First-principles data

crystal, space group, case, functional, remark, result
niobium palladium silicide (NbPdSi), "Pnma, #62", ε_biax = -1.2% in the (010) plane, DFT-r2SCAN, -, mean atomic volume 14.9 A^3/atom
MgAsP, "Pna21, #33", -, DFT-PBEsol, -, mean atomic volume 25.0 A^3/atom
strontium zirconium oxide (Sr2Zr3O8), "C2/m, #12", -, MACE-MPA-0 (machine-learned potential), -, polycrystalline shear modulus in the Voigt-Reuss-Hill approximation 36.98 GPa; E_Hill 98.55 GPa; Poisson's ratio (Hill) 0.333; polycrystalline longitudinal elastic wave velocity v_l 5.646 km/s; aggregate shear-wave velocity V_S 2.828 km/s; θ_D from elastic constants 375.3 K
copper cadmium gallium sulfide (CuCd2GaS4), "I-42m, #121", -, DFT-HSE06, -, calculated lowest direct bandgap 1.923 eV; directional harmonic mean hole mass ⟨1/m_h*⟩⁻¹ 0.776 m_e
MgGa2Se2S2, C2, on the lattice of MgAl2Se2S2, WC, -, calculated band-gap energy 1.53 eV
PdRhLaSbAs, "P4/nmm, #129", "under biaxial strain of -4.5% in the (001) plane, other dimensions fixed", DFT-r2SCAN, -, calculated band-gap energy 0.00 eV
TiMnAs, P-62m, spins up-up-down, v2-sregTM, "doubtful: the average over energy may be far from the value at the Fermi level itself, and can even change the other way", D(E) averaged from about 0.2 eV below to about 0.2 eV above E_F 0.571 states/eV per atom
Sn4GeSiC2, "Pm, #6", "+4.5% uniaxial deformation along [100], cell otherwise fixed", DFT-r2SCAN, -, D(E) averaged from about 0.2 eV below to about 0.2 eV above E_F 0.216 states/eV per atom; E_strained − E_unstrained 19.83 meV per atom; uniaxial stress (tension positive) 6.021 GPa
intermetallic MgZn2Bi2, "P-3m1, #164", -, PET-OMAD-S (machine-learned potential), -, K_0 44 GPa
intermetallic Zr2FeNi9, "P4/mmm, #123", -, r²SCAN+rVV10, -, magnetization M 0.44 μB per atom
indium molybdenum tungsten selenide (InMoW2Se3), "P21/m, #11", -, SevenNet-0 (machine-learned potential), -, polycrystalline shear modulus in the Voigt-Reuss-Hill approximation 13.56 GPa; E_Hill 35.05 GPa; Poisson's ratio (Hill) 0.292; polycrystalline longitudinal elastic wave velocity v_l 2.313 km/s; aggregate shear-wave velocity V_S 1.253 km/s; θ_D from elastic constants 147.7 K
In5N2Sb3, "Imm2, #44", -, PET-OMAD-S (machine-learned potential), -, frequency of the lowest Γ-point optical mode (negative values denote imaginary frequencies) 31.19 1/cm
ordered V3Te0.5Se0.5, "P3, #143", pressurized to 12 GPa, DFT-r2SCAN, -, mean atomic volume 13.1 A^3/atom
yttrium scandium indium nitride (Y6ScInN8), "P2/m, #10", +0.8% uniaxial deformation along [100], DFT-PBEsol, -, electron band mass 0.21 m_e
intermetallic TaNb2W4Cr, "R-3m, #166", -, MACE-MPA-0 (machine-learned potential), -, mean atomic volume 16.4 A^3/atom
tantalum tungsten boride (TaW2B4), "Immm, #71", -, DFT-PBEsol, -, D(E) averaged from about 0.2 eV below to about 0.2 eV above E_F 0.306 states/eV per atom; polycrystalline shear modulus in the Voigt-Reuss-Hill approximation 216.9 GPa; E_Hill 538.2 GPa; Poisson's ratio (Hill) 0.241; polycrystalline longitudinal elastic wave velocity v_l 6.639 km/s; aggregate shear-wave velocity V_S 3.880 km/s
anticotunnite lithium oxide, -, ε_biax = +1.5% in the (100) plane, DFT-HSE06, -, electron band mass 0.76 m_e
gold tin bismuth antimonide (Au6Sn2Bi3Sb), "Amm2, #38", "+1.6% uniaxial deformation along [001], cell otherwise fixed", DFT-HSE06, -, D(E) averaged from about 0.4 eV below to about 0.4 eV above E_F 0.346 states/eV per atom; E_strained − E_unstrained 2.073 meV per atom; uniaxial stress (tension positive) 1.690 GPa
C2H6Cl5SeTa, "Cmc21, #36", -, PET-OMat-S+D3(BJ) (machine-learned potential), -, mean atomic volume 17.3 A^3/atom
SbP3N4, "Cm, #8", -, DFT-PBEsol, -, mean atomic volume 15.0 A^3/atom
cadmium tin sulfide (Cd4SnS5), "R-3m, #166", -, vdW-DF-C09, -, D(E) averaged from about 0.2 eV below to about 0.2 eV above E_F 0.092 states/eV per atom
magnesium ruthenium hydride (Mg2RuH6), "Fm-3m, #225", pressurized to 6 GPa, PET-OMat-S (machine-learned potential), -, mean atomic volume 7.6 A^3/atom
scandium palladium silicide (Sc2PdSi2), "C2/m, #12", -1.2% uniaxial deformation along [001], DFT-HSE06, -, calculated band-gap energy 0.00 eV
lithium lutetium niobium oxide (LiLu2NbO6), "P21/c, #14", ε_biax = +0.8% in the (010) plane, DFT-HSE06, -, longest Lu bond length in the first coordination shell 2.783 Å; (010) out-of-plane strain -0.475 %